Calculated properties

According to PBEsol, hexagonal ScMnPb (space group P63/mmc) has a crystallographic density Dx of 8.885 g cm⁻³, a mean nearest-neighbour distance of 2.811 Å, an a-axis lattice constant of 4.668 Å, a length of lattice vector c of 6.084 Å, an average distance between Sc and its 11 nearest neighbours of 3.085 Å and an average distance between Mn and its 11 nearest neighbours of 2.976 Å. At the r2SCAN+D3(BJ) level, trigonal V2TiS5Te (space group P3m1) shows a crystallographic density Dx of 4.191 g cm⁻³, a mean nearest-neighbour distance of 2.421 Å, an a-axis lattice constant of 3.299 Å, a length of lattice vector c of 18.40 Å and a ⟨d⟩ from the Ti site to its 6 NNs of 2.425 Å.